Calculated properties

rhombohedral ScCu (space group #166) was studied in GGA-PBE, where its resistivity times mean free path, ρλ (along c) equals 9.689 10⁻¹⁶ Ω m².